Simulation summary

LaMg4Ge3 (P4/mmm); hybrid DFT (HSE06) (remark: doubtful: it includes the strain energy of another functional's geometry); heat of formation: -0.47 eV/atom
CuIrRuTa (Pmmm, orthorhombic); PET-OMat-S (machine-learned potential); heat of formation: -0.29 eV/atom
MgPtCuTl (F-43m); DFT (PBEsol); heat of formation: -0.18 eV/atom
Pt5Ir (C2/m, monoclinic); PET-MAD-S 1.6 (machine-learned potential); heat of formation: 0.04 eV/atom